{"compound": "Y-Ru-Ni-Zn compound Y2RuNiZn", "space_group": "No. 44", "system": "+2% biaxial strain in the (001) plane", "method": "DFT (PBEsol)", "remark": "without LO-TO splitting", "highest Γ-point phonon frequency [1/cm]": 202}
{"compound": "Ca-Ti-Zn-Ga compound CaTiZnGa", "space_group": "No. 216", "method": "MACE-MPA-0 (machine-learned potential)", "lowest q = 0 optical phonon frequency ν_opt (minus sign if imaginary) [1/cm]": 96.31}
{"compound": "AsLa3P", "space_group": "No. 12", "method": "MACE-MPA-0 (machine-learned potential)", "compression modulus [GPa]": 35}
{"compound": "magnesium tungsten oxide MgWO4", "space_group": "No. 88", "method": "DFT (r2SCAN)", "remark": "doubtful: two programs disagree under PBEsol", "ne − no": 0.009}